Calculations on a-HfO2 covered by In3Cr with DFT (r2SCAN) (remark: a learned potential made the glass) yield a work function of the parted electrode of 3.896 eV and a unrelaxed work of separation of 0.953 J/m².

Calculations on a-Al2O3 covered by crystalline HfTiC2, interfacial oxygen 7 nm⁻² with DFT (r2SCAN) (remark: a learned potential made the glass) yield a work function of the parted electrode of 4.733 eV.

Calculations on crystalline Ti3TaN4 on amorphous HfO2 with 4.5 O/nm² between them with DFT (r2SCAN) (remark: a learned potential made the glass) yield a work function of the parted electrode of 6.173 eV.

Calculations on a-ZrO2 covered by crystalline Hf3ZrN4, interfacial oxygen 4.5 nm⁻² with DFT (r2SCAN) (remark: a learned potential made the glass) yield a work function of the parted electrode of 6.047 eV.